Computed values

r²SCAN run on WFe2 (Fd-3m) finished: ħω_p = 4.05 eV, Fermi-surface rms average of vF = 2.93 ×10⁵ m/s, electrical resistivity times electron MFP = 9.42 ×10⁻¹⁶ Ω m², spin polarization of the current = 21 %
r²SCAN run on Hf3RhGe3 (C2/m) finished: ħω_p = 2.75 eV, Fermi-surface rms average of vF = 3.71 ×10⁵ m/s, electrical resistivity times electron MFP = 26.2 ×10⁻¹⁶ Ω m², ωp,min = 2.43 eV, plasma frequency along the direction where it is highest = 3.19 eV, product of resistivity and electron mean free path along the most favourable axis = 20.1 ×10⁻¹⁶ Ω m²
r²SCAN run on PdPtSb (Pnma) finished: ħω_p = 4.69 eV, Fermi-surface rms average of vF = 5.80 ×10⁵ m/s, electrical resistivity times electron MFP = 13.9 ×10⁻¹⁶ Ω m², ωp,min = 3.52 eV, plasma frequency along the direction where it is highest = 5.54 eV, product of resistivity and electron mean free path along the most favourable axis = 10.7 ×10⁻¹⁶ Ω m²
r²SCAN run on Ni4Pd5 (Immm) finished: ħω_p = 5.54 eV, Fermi-surface rms average of vF = 3.98 ×10⁵ m/s, electrical resistivity times electron MFP = 9.00 ×10⁻¹⁶ Ω m², ωp,min = 4.96 eV, plasma frequency along the direction where it is highest = 6.17 eV, product of resistivity and electron mean free path along the most favourable axis = 6.74 ×10⁻¹⁶ Ω m²